DFT results

Task: estimate the PBEsol+D3(BJ) result for monoclinic ordered ZnGa0.5Al1.5O4 (No. 8) (-0.75% isotropic strain within the (001) plane).
Answer: CBM effective mass 0.29 m_0

Task: estimate the PBE result for ScInO3 (R3c) (on the lattice of ScBiO3).
Answer: CBM effective mass 0.37 m_0

Task: estimate the mBJ result for monoclinic scandium gallium indium nitride ScGa2In3N6 (No. 12) (under uniaxial strain of +3% in the [001] direction).
Answer: CBM effective mass 0.19 m_0

Task: estimate the PBE result for orthorhombic aluminum niobium oxide AlNbO4 (No. 44) (+3% isotropic strain within the (001) plane) (remark: doubtful).
Answer: CBM effective mass 2.75 m_0

Q: What does LDA give for LaTiNO2 (Pmma) (at 10 GPa)?
A: The CBM effective mass is 0.45 m_0.

Q: What does vdW-DF-C09 give for monoclinic Al2B3GaN6 (No. 8) (under uniaxial strain of +1.5% in the [010] direction, other dimensions fixed)?
A: The CBM effective mass is 0.56 m_0.

Q: What does PBEsol give for orthorhombic barium aluminum vanadium oxide Ba2AlVO6 (No. 25) (remark: doubtful)?
A: The CBM effective mass is 0.98 m_0.

Task: estimate the WC result for orthorhombic indium aluminum nitride In2AlN3 (No. 71).
Answer: CBM effective mass 0.13 m_0